Calculated properties

| formula | space group | system | functional | shortest Ti–O separation, defect charge +4 [Å] | shortest Ti–O separation, defect charge +3 [Å] | shortest Ti–O separation, defect charge +2 [Å] | shortest Ti–O separation, defect charge +1 [Å] | shortest Ti–O separation, defect charge 0 [Å] | shortest Ti–O separation, defect charge -2 [Å] |
|---|---|---|---|---|---|---|---|---|---|
| ZrSiO4 | I41/amd | interstitial Ti | DD-RSH-CAM | 1.72 | 1.97 | 2.02 | 2.05 | 2.04 | 2.02 |